A Vac_Sn⁰ center (site 1 of 4) in intermetallic ZrMn₆GaSn₅ (space group P6̄m2, no. 187) (39-atom cell) was studied in BEEF-vdW, where its density of states N(E) averaged over approximately EF ± 0.4 eV equals 0.853 states/eV per atom, its spin polarization P close to the Fermi level equals -22.55 % and its largest local magnetic moment (spin contribution) equals 2.893 Bohr magnetons. CrIr3 (space group Pm-3m) was studied in PBEsol, where its atomic volume equals 13 Å³ per atom. Within MS2, tantalum tungsten boride (Ta₂WB₆) (space group R3̄m, no. 166) is found to have an atomic volume of 9 Å³ per atom. Within HSE06, BiSnSbTe₄ (space group P2/m, no. 10) is found to have an electron effective mass of 0.13 m_0. A (100)-oriented surface of thorium ruthenium silicide (ThRuSi₃) (space group I4mm, no. 107) (4.2 Å film) was studied in r²SCAN+SOC, where its computed energy band gap equals 0.0 eV. Within PBEsol, a Vac_Sb⁰ center in zirconium rhodium antimonide (ZrRh₈Sb₂) (space group Immm, no. 71) (33-atom cell) is found to have a density of states N(E) averaged over approximately EF ± 0.4 eV of 0.939 states/eV per atom. Within HSE06, a (100)-oriented surface of tin mercury selenide (SnHg₃Se₄) (space group I4̄2m, no. 121) (6.3 Å film) is found to have a computed energy band gap of 2.3 eV. scandium tin germanide (ScSnGe₂) (space group Cmcm, no. 63) was studied in PBEsol (remark: doubtful: the cell and its end members may not have kept one structure), where its energy of mixing ΔE_mix (reference states: ScGe₃ and ScSn₃, both in space group P63/mmc) equals 12.48 meV/atom. Within PBEsol, a Cᵢ⁰ center in intermetallic BaCaMgZn (space group F4̄3m, no. 216) (32-atom cell, from the pure elements) is found to have an energy of formation of 1.5 eV. A Ga_In center (site 3 of 3) in indium aluminum phosphide (In₆AlP₇) (space group C2, no. 5) (1 in 12) was studied in HSE06, where its computed widest DOS gap near the Fermi level EF equals 1.786 eV and its computed HOMO-LUMO energy gap ΔEHL equals 1.786 eV. Within BLYP+D3(BJ), a Vac_As⁰ center in KAsS₃ (space group P2₁, no. 4) (30-atom cell, from the pure elements) (remark: doubtful: it includes the strain energy of another functional's geometry) is found to have an energy of formation of 1.9 eV. A Vac_Si⁰ center (6-fold site) in magnesium scandium platinum silicide (MgScPt₄Si₂) (space group Amm2, no. 38) (24-atom cell, from the pure elements) was studied in PBEsol, where its energy of formation equals 2.5 eV. Within r²SCAN, a Fe_Pt center in intermetallic PtPd₆Ag (space group P4/mmm, no. 123) (1 in 4) is found to have a density of states N(E) averaged over approximately EF ± 0.4 eV of 1.066 states/eV per atom, a spin polarization P close to the Fermi level of -27.06 %, a total magnetic moment per cell of 12.07 Bohr magnetons and a largest local magnetic moment (spin contribution) of 3.647 Bohr magnetons. The (010) surface of Hf2Nb2CN2 (space group Imm2) (11.2 Å film) was studied in HSE06, where its electron work function equals 3.2 eV. Within HSE06, a Nb_Sc center in intermetallic CaScTiPt₂ (space group I4̄m2, no. 119) (1 in 5) is found to have a ΔE_sub of 1.2 eV. A (100)-oriented surface of IrLaGe₂Si (space group I4mm, no. 107) (4.4 Å film) was studied in HSE06, where its electron work function equals 4.2 eV. A (110)-oriented surface of rubidium lead oxide (Rb₂PbO₃) (space group Pnma, no. 62) (7.9 Å film) was studied in HSE03, where its electron affinity equals 2.1 eV. A Gd_Ti center in orthorhombic perovskite barium titanate (1 in 8) was studied in PBEsol, where its total magnetic moment per cell equals 6.076 Bohr magnetons and its largest local magnetic moment (spin contribution) equals 6.602 Bohr magnetons. The (100) surface of Sc2Pt5Zn (space group Pbam) (8.3 Å film) was studied in PBEsol, where its density of states N(E) averaged over approximately EF ± 0.2 eV equals 0.388 states/eV per atom. A (100)-oriented surface of barium zirconium nitride (BaZrN₂) (space group P4/nmm, no. 129) (10.3 Å film) was studied in r²SCAN, where its electron affinity equals 1.1 eV. Se substituting for I (5-fold site) in Cs3LaI6 (space group P42/m) (1 in 24) was studied in PBEsol, where its ΔE_sub equals 2.1 eV. A 2D slab of Sn₃TeSe₈ (space group R3̄m, no. 166) (2 layers) was studied in HSE06+D3(BJ), where its computed energy band gap equals 0.7 eV. Within PBEsol, a neutral F vacancy in Ca3SnF2 (space group Cmcm) (24-atom cell) is found to have a computed widest DOS gap near the Fermi level EF of 0.409 eV and a computed HOMO-LUMO energy gap ΔEHL of 0.409 eV. Within mBEEF, a Vac_Ru⁰ center (site 1 of 2) in titanium ruthenium oxide (TiRu₃O₈) (space group P2/m, no. 10) (48-atom cell) is found to have a density of states N(E) averaged over approximately EF ± 0.4 eV of 0.492 states/eV per atom.